DFT results

Q: What does r2SCAN meta-GGA give for oxygen vacancy near the a-HfO2/a-InGa3Zn2O8 interface (z = 4.1 Å into a-InGa3Zn2O8 (z = 0 at interface 1), bonding neighbors: 1 Ga, 2 In) (remark: one site in one model; shallow levels aren't counted; a nearby site is lower; a lower structure may be missing)?
A: The equilibrium charge state over the entire bandgap of amorphous InGa3Zn2O8 is 2 e.

Task: estimate the r2SCAN meta-GGA result for oxygen vacancy near the a-Al2O3/a-InGa3Zn2O8 interface (within non-crystalline Al2O3, 0.7 Å from interface no. 1) (remark: one site in one model; shallow levels aren't counted; a lower structure may be missing).
Answer: equilibrium charge state over the entire bandgap of amorphous InGa3Zn2O8 2 e